DFT results

tetragonal AgGaSnTe$_{4}$ [I$\bar{4}$, #82] was studied in r²SCAN and r²SCAN+rVV10 (remark: signs depend on the cell's orientation), where its lattice contribution to the linear electro-optic coefficient r$_{41}$ equals -2.13 pm/V, its lattice contribution to the linear electro-optic coefficient r$_{63}$ equals -0.55 pm/V, its lattice contribution to the linear electro-optic coefficient r$_{51}$ equals 1.53 pm/V and its lattice contribution to the linear electro-optic coefficient r$_{13}$ equals 0.45 pm/V.
Within r²SCAN and r²SCAN+rVV10, BaCaMgAsP [Cmc21] (remark: signs depend on the cell's orientation) is found to have a lattice contribution to the linear electro-optic coefficient r$_{33}$ of 1.91 pm/V, a lattice contribution to the linear electro-optic coefficient r$_{13}$ of -1.47 pm/V, a lattice contribution to the linear electro-optic coefficient r$_{42}$ of -1.11 pm/V, a lattice contribution to the linear electro-optic coefficient r$_{23}$ of -0.92 pm/V and a lattice contribution to the linear electro-optic coefficient r$_{51}$ of -0.46 pm/V.
triclinic CuZn$_{3}$InS$_{5}$ [P1, #1] was studied in DFT (r2SCAN) (remark: signs depend on the cell's orientation), where its lattice contribution to the linear electro-optic coefficient r$_{11}$ equals -0.78 pm/V, its lattice contribution to the linear electro-optic coefficient r$_{21}$ equals 0.61 pm/V, its lattice contribution to the linear electro-optic coefficient r$_{31}$ equals 0.56 pm/V, its lattice contribution to the linear electro-optic coefficient r$_{42}$ equals 0.00 pm/V, its lattice contribution to the linear electro-optic coefficient r$_{53}$ equals 0.54 pm/V and its lattice contribution to the linear electro-optic coefficient r$_{23}$ equals -0.05 pm/V.
K5Pr4Si4O16F [I-4] was studied in DFT (r2SCAN) (remark: signs depend on the cell's orientation), where its lattice contribution to the linear electro-optic coefficient r$_{51}$ equals 0.09 pm/V, its lattice contribution to the linear electro-optic coefficient r$_{13}$ equals 0.01 pm/V, its lattice contribution to the linear electro-optic coefficient r$_{41}$ equals 0.05 pm/V and its lattice contribution to the linear electro-optic coefficient r$_{63}$ equals -0.01 pm/V.
Within DFT (r2SCAN), HfZrO4 [I41md] (remark: signs depend on the cell's orientation) is found to have a lattice contribution to the linear electro-optic coefficient r$_{51}$ of -0.06 pm/V, a lattice contribution to the linear electro-optic coefficient r$_{33}$ of -0.01 pm/V and a lattice contribution to the linear electro-optic coefficient r$_{13}$ of 0.01 pm/V.
Within r²SCAN and r²SCAN+rVV10, monoclinic TlNbOBr$_{4}$ [C2, #5] (remark: signs depend on the cell's orientation) is found to have a lattice contribution to the linear electro-optic coefficient r$_{22}$ of 7.46 pm/V, a lattice contribution to the linear electro-optic coefficient r$_{43}$ of 3.91 pm/V, a lattice contribution to the linear electro-optic coefficient r$_{32}$ of 0.35 pm/V, a lattice contribution to the linear electro-optic coefficient r$_{12}$ of 1.42 pm/V, a lattice contribution to the linear electro-optic coefficient r$_{61}$ of 1.17 pm/V and a lattice contribution to the linear electro-optic coefficient r$_{63}$ of -1.66 pm/V.
Within r²SCAN and r²SCAN+rVV10, orthorhombic BaSrMgP$_{2}$ [Cmc2$_{1}$, #36] (remark: signs depend on the cell's orientation) is found to have a lattice contribution to the linear electro-optic coefficient r$_{33}$ of -2.69 pm/V, a lattice contribution to the linear electro-optic coefficient r$_{23}$ of 1.37 pm/V, a lattice contribution to the linear electro-optic coefficient r$_{42}$ of 0.77 pm/V, a lattice contribution to the linear electro-optic coefficient r$_{13}$ of 0.26 pm/V and a lattice contribution to the linear electro-optic coefficient r$_{51}$ of 0.05 pm/V.
cubic K$_{3}$AsS$_{3}$ [P2$_{1}$3, #198] was studied in r²SCAN and r²SCAN+rVV10 (remark: signs depend on the cell's orientation), where its lattice contribution to the linear electro-optic coefficient r$_{41}$ equals 0.35 pm/V.
Within DFT (r2SCAN), Sn2P2S6 [Pc] (remark: signs depend on the cell's orientation) is found to have a lattice contribution to the linear electro-optic coefficient r$_{21}$ of -28.9 pm/V, a lattice contribution to the linear electro-optic coefficient r$_{51}$ of 10.1 pm/V, a lattice contribution to the linear electro-optic coefficient r$_{33}$ of 5.82 pm/V, a lattice contribution to the linear electro-optic coefficient r$_{42}$ of 6.21 pm/V, a lattice contribution to the linear electro-optic coefficient r$_{62}$ of -4.36 pm/V and a lattice contribution to the linear electro-optic coefficient r$_{31}$ of -3.50 pm/V.
Within DFT (r2SCAN), cubic HfOS [P2$_{1}$3, #198] (remark: signs depend on the cell's orientation) is found to have a lattice contribution to the linear electro-optic coefficient r$_{41}$ of -0.99 pm/V.
orthorhombic KAs [P2$_{1}$2$_{1}$2$_{1}$, #19] was studied in r²SCAN and r²SCAN+rVV10 (remark: signs depend on the cell's orientation), where its lattice contribution to the linear electro-optic coefficient r$_{41}$ equals 0.59 pm/V, its lattice contribution to the linear electro-optic coefficient r$_{52}$ equals 0.43 pm/V and its lattice contribution to the linear electro-optic coefficient r$_{63}$ equals 0.10 pm/V.
TmAl3(BO3)4 [R32] was studied in DFT (r2SCAN) (remark: signs depend on the cell's orientation), where its lattice contribution to the linear electro-optic coefficient r$_{11}$ equals 0.64 pm/V and its lattice contribution to the linear electro-optic coefficient r$_{41}$ equals 0.11 pm/V.
orthorhombic C$_{12}$H$_{6}$N$_{2}$O$_{4}$Pb [Pmn2$_{1}$, #31] was studied in r²SCAN and r²SCAN+rVV10 (remark: signs depend on the cell's orientation), where its lattice contribution to the linear electro-optic coefficient r$_{33}$ equals -6.50 pm/V, its lattice contribution to the linear electro-optic coefficient r$_{23}$ equals 4.28 pm/V, its lattice contribution to the linear electro-optic coefficient r$_{42}$ equals 1.80 pm/V, its lattice contribution to the linear electro-optic coefficient r$_{13}$ equals 1.45 pm/V and its lattice contribution to the linear electro-optic coefficient r$_{51}$ equals 0.97 pm/V.
Within r²SCAN and r²SCAN+rVV10, orthorhombic Cs$_{2}$Te$_{3}$ [Cmc2$_{1}$, #36] (remark: signs depend on the cell's orientation) is found to have a lattice contribution to the linear electro-optic coefficient r$_{33}$ of 13.9 pm/V, a lattice contribution to the linear electro-optic coefficient r$_{51}$ of 9.93 pm/V, a lattice contribution to the linear electro-optic coefficient r$_{13}$ of 11.6 pm/V, a lattice contribution to the linear electro-optic coefficient r$_{42}$ of 1.89 pm/V and a lattice contribution to the linear electro-optic coefficient r$_{23}$ of 0.43 pm/V.
Within r²SCAN and r²SCAN+rVV10, tetragonal Ag$_{2}$HgI$_{4}$ [I$\bar{4}$, #82] (remark: signs depend on the cell's orientation) is found to have a lattice contribution to the linear electro-optic coefficient r$_{41}$ of -8.74 pm/V, a lattice contribution to the linear electro-optic coefficient r$_{63}$ of -5.71 pm/V, a lattice contribution to the linear electro-optic coefficient r$_{51}$ of 0.80 pm/V and a lattice contribution to the linear electro-optic coefficient r$_{13}$ of 0.51 pm/V.
Mg2TiSnO6 [R3] was studied in DFT (r2SCAN) (remark: signs depend on the cell's orientation), where its lattice contribution to the linear electro-optic coefficient r$_{33}$ equals 7.41 pm/V, its lattice contribution to the linear electro-optic coefficient r$_{51}$ equals 1.74 pm/V, its lattice contribution to the linear electro-optic coefficient r$_{11}$ equals -0.74 pm/V, its lattice contribution to the linear electro-optic coefficient r$_{22}$ equals -0.65 pm/V, its lattice contribution to the linear electro-optic coefficient r$_{13}$ equals 0.72 pm/V and its lattice contribution to the linear electro-optic coefficient r$_{41}$ equals -0.36 pm/V.